Calculated properties

Ba1 Ca1 H2 N2 (I4$_1$md) | TPSS | conduction-band effective mass: 0.31 m_0
Au1 Pd1 Pt1 Sn2 (P3m1) | r2SCAN | formation energy: -0.3 eV atom⁻¹